First-principles data

DFT-r2SCAN predicts that a Pb atom occupying an Al lattice site in AlGa3Sb4 [C222_1, No. 20] (1 in every 4 substituted) (remark: doubtful) has a substitutional energy of 1.4 eV.